| Formula | Space group | System | Method | Remark | Result | measured |
|---|---|---|---|---|---|---|
| Cu2GaScO4 | P-3m1 | - | GW (G₀W₀@PBE) | - | calculated E_g 2.21 eV | - |
| Hf2Ti2C3N | R-3m | -1% biaxial strain in the (0001) plane | PET-OMat-S (machine-learned potential) | - | ΔE vs. the undeformed cell 3.708 meV atom⁻¹; average in-plane stress (tensile positive) -5.354 GPa | - |
| Ga3Li | Pm-3m, #221 | constrained to the LuGa3 lattice | MACE-MPA-0 (machine-learned potential) | - | bulk modulus K 27 GPa | - |
| ordered Mg0.5Zn0.5O | P3m1, #156 | - | DFT-PBEsol | - | formation energy per atom -2.13 eV/atom | - |
| InNi2Au2 | P3m1, #156 | - | DFT-PBEsol | - | crystal density 13.46 g/cm^3; avg. NN distance r_NN 2.634 angstrom; lattice parameter along the a axis 2.865 angstrom; lattice constant c 21.73 angstrom; mean distance between the nickel site and the 12 closest atoms 2.724 angstrom | - |
| ordered Sc0.5Ga0.5N | R-3m, #166 | - | AM05 | - | G_VRH 112.7 GPa; E_Hill 287.4 GPa; C11 422.1 GPa; C12 127.0 GPa; C13 99.14 GPa | - |
| Cd3STe2 | I-4m2 | - | MACE-MPA-0 (machine-learned potential) | - | C44 18.66 GPa; Poisson's ratio (Voigt–Reuss–Hill average) 0.347; longitudinal acoustic velocity (polycrystalline average) 3.271 km s⁻¹; shear sound speed (polycrystalline) 1.585 km s⁻¹; θ_D^el 165.5 K | - |
| SnI4 | P-43m, #215 | - | rev-vdW-DF2 | - | Poisson's ratio (Voigt–Reuss–Hill average) 0.231 | - |
| AlGaIn2As4 | P3m1, #156 | - | DFT-PBE | - | formation energy per atom -0.29 eV/atom | - |
| CdCaBr4 | C2/m, #12 | - | PBEsol+D3 | without LO-TO splitting | highest phonon wavenumber at q = 0 (without LO–TO splitting) 237 cm-1 | - |
| InAlP2 | P-4m2 | +1% biaxial strain in the (001) plane | GW (G₀W₀@PBE) | - | calculated E_g 2.00 eV | Al0.5In0.5P (alloy, F-43m): smallest direct gap = 2.61 eV (film, 6e+17 carriers per cm³, p-type cladding layer in laser structure, photoreflectance) |
| Ga2ScPO7 | Cm, #8 | uniaxial ε_[010] = +1.5%, ε_⊥ = 0 | PET-OMat-S (machine-learned potential) | - | ΔE vs. the undeformed cell 1.248 meV atom⁻¹; σ (uniaxial, tension positive) 2.207 GPa | - |